Simulation summary

We ran DFT-HSE06 on a V_O–Cl pair near the orthorhombic Hf$_{0.5}$Zr$_{0.5}$O$_2$(100)/amorphous Al$_2$O$_3$ heterointerface (within non-crystalline Al$_2$O$_3$, 0.0 Å from interface no. 1) (remark: one site in one model; not checked against measurements) and found that its dissociation energy for release of a free Cl atom, defect charge q = +1 in both initial and final states is 2.87 eV, its dissociation energy for release of a free Cl atom, defect charge q = 0 in both initial and final states is 2.14 eV, its dissociation energy for release of a free Cl atom, defect charge q = -1 in both initial and final states is 2.32 eV, its dissociation energy for release of a free Cl atom, defect charge q = -2 in both initial and final states is 2.50 eV and its binding energy (positive if bound) relative to a free Cl atom (Fermi level at the CBM of orthorhombic Hf0.5Zr0.5O2) is 2.34 eV.
When an O vacancy with added Cl near the interface of Al2O3 on cation-terminated In0.5Ga0.5As(001) (0.1 Å into the In0.5Ga0.5As from interface 1, the upper cation-terminated (001) face of In0.5Ga0.5As against Al2O3) is calculated with HISS (remark: one site in one model; includes a wider rearrangement of the stack; its depth differs with its charge; not checked against measurements), the dissociation energy for release of a free Cl atom, defect charge q = 0 in both initial and final states is 1.58 eV and the dissociation energy for release of a free Cl atom, defect charge q = -1 in both initial and final states is 4.58 eV.
When a •In≡P2O dangling bond with an added Cl, near the Al$_2$O$_3$/InP(001) interface with In termination (0.4 Å beneath interface 1 in InP, upper cation-terminated (001) InP–Al$_2$O$_3$ interface) is calculated with DFT-HSE06 (remark: one site in one model; the site was built around H, so may be tight; a lower structure may be missing; the passivant also bonds to other atoms; not checked against measurements), the dissociation energy for release of a free Cl atom, defect charge q = 0 in both initial and final states is 3.91 eV and the Cl binding energy relative to the gas-phase atom (positive when bound, electron chemical potential at the InP CBM) is 3.91 eV.
When an O vacancy with added Cl near the interface of HfSiO4 on Si(001) (0.4 Å into the amorphous HfSiO4 from interface 1, the upper (001) face of Si against HfSiO4) is calculated with HISS (remark: one site in one model; a lower structure may be missing; not checked against measurements), the Cl binding energy with respect to the isolated atom, Fermi energy at the valence-band edge of Si (positive if binding is favourable) is 3.08 eV.
We ran DFT-HSE06 on V_O–Cl complex near the a-SiO$_2$/a-InGaZnO$_4$ interface (within non-crystalline SiO$_2$, 5.6 Å from interface no. 1) (remark: one site in one model; not checked against measurements) and found that its dissociation energy for release of a free Cl atom, defect charge q = +1 in both initial and final states is 4.71 eV.
When a •In≡As2O dangling bond with an added Cl, near the Al$_2$O$_3$/InAs(001) interface with In termination (in the InAs layer, 0.5 Å from its lower cation-terminated (001) boundary with Al$_2$O$_3$ (interface 2)) is calculated with HISS (remark: one site in one model; the site was built around H, so may be tight; a lower structure may be missing; includes a wider rearrangement of the stack; not checked against measurements), the dissociation energy for release of a free Cl atom, defect charge q = 0 in both initial and final states is 2.88 eV.